DFT results

[r2SCAN+U] nickel platinum oxide NiPtO3 in #148: atomic volume = 11 Å³ per atom
[DFT-r2SCAN] calcium palladium phosphide CaPd5P2 in #71: atomic volume = 16 Å³ per atom